DFT results

| Formula | Case | Theory | r2SCAN rms vibrational amplitude of In per Cartesian direction at 298 K [Å] |
|---|---|---|---|
| Ti<sub>2</sub>InC MAX phase | element: In | r²SCAN, harmonic | 0.078 |